DFT results

crystal  space group  case  functional  ionization potential [eV]
Bi3SbS2Te4  Cm  (010) surface, 4.2 Å film  BLYP  4.28
SiO2  -  thin (100)-oriented layer, roughly 8 angstroms thick  DFT (PBEsol)  8.01
PbSiGe2  R3m  (11-20) surface, 4.2 Å film  DFT (PBE)  4.70
monoclinic BaNCSCl(0 1 0) slab  P21/m, no. 11  9.1 Å thin film  DFT (PBEsol)  5.72